Task: estimate the r2SCAN meta-GGA result for Mg3HfTi2N6 (space group C2/m).
Answer: harmonic mean of the directional hole effective masses 0.435 m_0

Q: What does r2SCAN meta-GGA give for SrZn2TeO6 (space group R-3, #148) (remark: doubtful)?
A: The harmonic mean of the directional hole effective masses is 2.289 m_0.

Q: What does r2SCAN meta-GGA give for Mg2SnGeO6 (space group R3, #146)?
A: The harmonic mean of the directional hole effective masses is 1.875 m_0, the Γ-point frequency of the computational cell's topmost phonon branch is 672.0 1/cm and the energy of mixing ΔE_mix (reference states: MgGeO3 and MgSnO3, both in space group R-3) is 12.21 meV/atom.

Q: What does SG4 give for Hf2N2S (space group I4/mmm, #139)?
A: The harmonic mean of the directional hole effective masses is 0.663 m_0, the GH is 29.98 GPa, the polycrystalline Young's modulus (Hill) is 83.87 GPa, the elastic modulus C11 is 174.9 GPa and the elastic modulus C12 is 112.2 GPa.

Q: What does TASK give for LiCa2AlO4 (space group I-42m, #121)?
A: The harmonic mean of the directional hole effective masses is 6.236 m_0.

Task: estimate the r2SCAN meta-GGA result for Na2Li3InO4 (space group C2, #5).
Answer: harmonic mean of the directional hole effective masses 1.564 m_0, Γ-point frequency of the computational cell's topmost phonon branch 609.0 1/cm and energy of mixing ΔE_mix (reference states: Li5InO4 and Na5InO4, both in space group C2/m) 30.77 meV/atom

Q: What does GGA-PBEsol give for Rb4CdP2 (space group R-3m, #166)?
A: The harmonic mean of the directional hole effective masses is 1.866 m_0, the GH is 7.36 GPa, the polycrystalline Young's modulus (Hill) is 19.09 GPa, the elastic modulus C11 is 27.18 GPa and the elastic modulus C12 is 10.09 GPa.

Q: What does r2SCAN meta-GGA give for KNaBa2Br6 (space group R3, #146) (remark: doubtful)?
A: The harmonic mean of the directional hole effective masses is 1.655 m_0.

Q: What does GAM give for CsKCd2Cl4Br2 (space group I4/mmm)?
A: The harmonic mean of the directional hole effective masses is 1.566 m_0, the GH is 11.91 GPa, the polycrystalline Young's modulus (Hill) is 31.20 GPa, the Γ-point frequency of the computational cell's topmost phonon branch is 237.3 1/cm, the ν (Hill average) is 0.310 and the polycrystalline longitudinal sound velocity is 3.475 km s⁻¹.

Task: estimate the rSCAN result for NaIrSe2 (space group P-3m1, #164).
Answer: harmonic mean of the directional hole effective masses 0.968 m_0

Task: estimate the r2SCAN meta-GGA result for RbK2TlBr4 (space group P2/m, #10) (remark: doubtful).
Answer: harmonic mean of the directional hole effective masses 1.733 m_0

Q: What does r²SCAN+D3(BJ)-ATM give for CsLiSnS2 (space group C2/m, #12)?
A: The harmonic mean of the directional hole effective masses is 1.496 m_0.

Q: What does MVS give for LiCuSc2S4 (space group I-42m, #121) (remark: doubtful)?
A: The harmonic mean of the directional hole effective masses is 3.416 m_0.

Q: What does optB88-vdW give for NaPbIrH6 (space group P3m1)?
A: The harmonic mean of the directional hole effective masses is 1.052 m_0.

Q: What does HISS give for CuScTe2 (space group I-42d) (remark: doubtful)?
A: The harmonic mean of the directional hole effective masses is 2.555 m_0.

Q: What does r2SCAN meta-GGA give for CaBi2ZrO6 (space group R-3, #148) (remark: doubtful)?
A: The harmonic mean of the directional hole effective masses is 1.425 m_0.